HfTaC₂ [R3̄m] (biaxially strained by -3% in the (101̄0) plane, cell otherwise fixed) was studied in DFT-r2SCAN, where its calculated bandgap equals 0.0 eV.

Hf2BAs [Cmcm] was studied in AM05 (remark: doubtful: it includes the strain energy of another functional's geometry), where its E_form equals -0.8 eV per atom.

Within WC, Ca₂HfFeO₆ [Fm3̄m] (remark: doubtful: it includes the strain energy of another functional's geometry) is found to have an E_form of -2.6 eV per atom.

Within DFT-HSE06, Ag5Li3 [P4/mmm] (+1% biaxial strain in the (110) plane) is found to have an average DOS within approximately ±0.2 eV of the Fermi level of 0.284 states/eV per atom.

Within PET-MAD-S 1.6 (machine-learned potential), Mg₂Zn₄SSe₅ [Cm] is found to have a softest optical mode frequency at q = 0 (negative if unstable) of 56.55 1/cm.

Pd5Cu4 [I4/mmm] was studied in EAM (force field) (remark: without LO-TO splitting), where its maximum zone-center phonon frequency (no LO-TO splitting) equals 202 1/cm.

AuCu₅Sn₂ [Pmm2] was studied in TPSS, where its average DOS within approximately ±0.2 eV of the Fermi level equals 0.263 states/eV per atom.

YAg2In2 [I4/mmm] was studied in DFT-PBEsol, where its E_form equals -0.3 eV per atom.

Lu₅Se₄S [I4/mmm] was studied in OFR2, where its average DOS within approximately ±0.2 eV of the Fermi level equals 0.373 states/eV per atom.

AuGeSb [F4̄3m] (uniaxial strain ε = +1% along [110]) was studied in DFT-PBEsol, where its average DOS within approximately ±0.2 eV of the Fermi level equals 0.272 states/eV per atom, its average Fermi velocity equals 7.734 10⁵ m/s, its ΔE vs. the undeformed cell equals 0.212 meV per atom and its uniaxial stress (tension positive) equals 0.433 GPa.

PtAg₃Cu₄ [Pmm2] ((100) plane strained biaxially by +1.5%) was studied in DFT-r2SCAN, where its average DOS within approximately ±0.2 eV of the Fermi level equals 0.230 states/eV per atom, its ΔE vs. the undeformed cell equals 2.173 meV per atom and its mean in-plane normal stress in the tension-positive convention equals 1.641 GPa.

Si₃GeC₆ [Cm] (uniaxial strain ε = -1.2% along [100]) was studied in DFT-r2SCAN, where its first-shell Si bond distance (max.) equals 1.924 Å and its avg. transverse strain ε_T equals 0.136 %.

Within DFT-PBEsol, MoW₅Ir₄Ni₂ [Cm] ((001) plane strained biaxially by +1.2%) is found to have a mean atomic volume of 14 Å3/atom.

K₄HgP₂ [R3̄m] was studied in DFT-PBEsol (remark: doubtful), where its directional harmonic mean hole mass ⟨1/m_h*⟩⁻¹ equals 2.245 m_e.

BaTi₂ZrO₆ [P4/mmm] was studied in rMS-RPBEl, where its average DOS within approximately ±0.2 eV of the Fermi level equals 0.487 states/eV per atom.

Within PET-OMat-S (machine-learned potential), FePt₃Pd₈ [P2/m] is found to have a softest optical mode frequency at q = 0 (negative if unstable) of 56.61 1/cm.

Within WC, NbCo₄Pt [F4̄3m] is found to have a magnetic moment per atom of 0.7 μ_B/atom.

Within DFT-PBEsol, Zr3HfO8 [Pmm2] (remark: doubtful) is found to have a directional harmonic mean hole mass ⟨1/m_h*⟩⁻¹ of 1.726 m_e.

Within DFT-HSE06, Cs₂SeS₂ [Cmc2₁] (uniaxial strain ε = -1% along [001]) is found to have a calculated direct band gap of 2.240 eV and a directional harmonic mean hole mass ⟨1/m_h*⟩⁻¹ of 3.745 m_e.

Within MACE-MPA-0 (machine-learned potential), Fe3RuNi8 [C2/m] is found to have an incompressibility of 209 GPa.

CdSiP2 [I-42d] was studied in DFT-PBEsol, where its mean atomic volume equals 21 Å3/atom.

EuCuSF [P4/nmm] (uniaxial strain ε = -1% along [001]) was studied in DFT-HSE06, where its maximum atom-resolved spin moment equals 6.706 Bohr magnetons.

C4H8N3O4P [P1] (at 1.5 GPa) was studied in r2SCAN+D3(BJ) (remark: doubtful), where its directional harmonic mean hole mass ⟨1/m_h*⟩⁻¹ equals 3.858 m_e.

MnVSe3 [P21/m] was studied in rVV10, where its average DOS within approximately ±0.2 eV of the Fermi level equals 0.560 states/eV per atom and its maximum atom-resolved spin moment equals 3.042 Bohr magnetons.